Calculated properties

With v2-sregTM, we obtain for TaCo₂Ga [P4/mmm] a magnetic moment of 0.50 μB per atom. With HSE06, we obtain for Mg₄MnCd₃S₄Te₄ [Cm] (under uniaxial strain of +3% in the [010] direction) a magnetic moment of 0.31 μB per atom. With HLE17, we obtain for BaYb₂NiO₅ [Immm] (under uniaxial strain of +0.75% in the [001] direction) (remark: 4f moments left out) a magnetic moment of 0.22 μB per atom. Calculations on VTi₂Pt₂S₁₀ [P3̄m1] with rev-vdW-DF2 yield a magnetic moment of 0.07 μB per atom. Calculations on Cr2Se3 [P-31c] (+3% biaxial strain in the (0001) plane) with PBEsol yield a magnetic moment of 1.20 μB per atom. With HSE06, we obtain for Mn₃Se₄ [Fd3̄m] (remark: not the ground state) a magnetic moment of 1.86 μB per atom. With LDA, we obtain for 1T-VTe₂ [P3̄m1] ((0001)-plane biaxial strain: -3%) a magnetic moment of 0.00 μB per atom. Calculations on NiPt [Amm2] with MS2 yield a magnetic moment of 0.66 μB per atom. In experiments on NiPt (disordered, Fm-3m), the saturation moment per atom is 0.25 μB (disordered, vibrating sample magnetometer).